DFT results

crystal  space group  system  theory  remark  electron effective mass m* [m₀]  experimental value
indium gallium phosphide (In3GaP4)  No. 160  -  PBEsol  -  0.06  -
indium copper oxide (InCu7O4)  No. 12  -  PBE+D3(BJ)  doubtful: the gap is so narrow that the bands may be inverted  0.14  -
Y2Ge2O5  No. 164  -  LDA  -  0.41  -
MoSeTe  P-6m2  -  LDA (VWN)  doubtful  0.46  -
AlB4N5  No. 160  +2% biaxial strain in the (10-10) plane, other dimensions held  PBEsol  doubtful  0.51  -
barium lead titanium oxide (BaPbTi2O6)  No. 25  -3% biaxial strain in the (001) plane  PBE  doubtful  0.76  -
demicheleite-(I) (bismuth sulfoiodide)  -  -3% uniaxial strain along [100]  r²SCAN+D3(BJ)  -  0.36  -
beta-silicon nitride  -  at 6 GPa  PBEsol  -  0.49  Si3N4 (amorphous): electron mass = 0.5 m_e (film, approximate value)
Ba2ScSbO6  No. 123  -  r2SCAN  -  0.39  -
GeSi2O6  No. 21  -  r2SCAN  -  0.53  -
GeSn2N4  No. 122  -  PBE  -  0.09  -
W3MoSe8  Pmm2  -0.75% biaxial strain in the (010) plane  GFN1-xTB (tight binding)  -  0.62  -
AsNbO4  No. 63  -  LDA+U  doubtful  0.53  -
boron nitride (BN)  No. 187  -  r²SCAN+rVV10  -  0.79  -
cesium lanthanum niobium oxide (CsLaNb2O7)  No. 123  -  r2SCAN  -  0.55  -
scandium indium aluminum oxide (ScInAl2O6)  No. 164  -  PBEsol  -  0.43  -
smithsonite (zinc carbonate)  -  -  LDA  -  0.69  -
Mg3SeTe2  No. 44  -  PBEsol  -  0.17  -
Ga2SeS  No. 187  -2% uniaxial strain along [1-100]  PBE+D3(BJ)  doubtful  0.17  -
anatase-type tin dioxide  No. 141  -3% biaxial strain in the (100) plane  PBE  -  0.25  unstrained SnO2 (P42/mnm): electron mass = 0.3 m_e (density-of-states)
SnGe3Se3Te  Pm  -  rev-vdW-DF2  -  0.23  -
thallium(I) bromide (TlBr)  No. 63  -  r2SCAN  doubtful  0.29  TlBr (cubic, Pm-3m): electron mass = 0.5 m_e (polaron)
In3Al3P4As2  No. 8  +1.6% biaxial strain in the (010) plane, other dimensions held  PBEsol+D3  -  0.10  -
sodium calcium iodide (NaCaI3)  No. 62  -  PBEsol  -  0.83  -